DFT results

C₂H₇N₃S₂ (P1̄)
functional: HSE06+D3
theoretical energy band gap: 2.62 eV

WRu₃CoSi₅ (P4mm), +2.4% (001) biaxial strain
functional: r2SCAN
theoretical energy band gap: 0.00 eV

Co2Ni7 (P-31m)
functional: LDA (VWN)
theoretical energy band gap: 0.00 eV

Sc₄RhCo₂Hg (R3̄m)
functional: HSE12
theoretical energy band gap: 0.00 eV

ZrRuFeSn (P-43m)
functional: sX-LDA
theoretical energy band gap: 1.34 eV

Cu₂HgGeS₄ (C2)
functional: TASK
theoretical energy band gap: 0.84 eV
experimental value: Cu2HgGeS4 (high-temperature orthorhombic, Pmn21): band gap 1.6 eV

BaSrCa₂Bi₂O (I4mm), cell parameters taken from BaSrCa₂Sb₂O
functional: DSH
theoretical energy band gap: 1.07 eV

Ba₅AuZn₄ (P4/mmm)
functional: r2SCAN+SOC
theoretical energy band gap: 0.00 eV